- YSCl (Pmmn): r2SCAN+rVV10 V/N 26.5 Å3/atom
- orthorhombic Cl2 Hf1 O5 (C222): r2SCAN meta-GGA V/N 17.6 Å3/atom